| formula | space group | functional | remark | energy of mixing from PdNi2AuIn6 and PdCo2AuIn6 in the Pm structure [meV/atom] |
|---|---|---|---|---|
| AuCoIn6NiPd | Pm | SCAN | doubtful: it includes the strain energy of another functional's geometry | -4.037 |